DFT results

r2SCAN predicts that AuCsGe$_2$Cl$_6$ (No. 205) has a net magnetic moment μ of 0.00 μB per atom.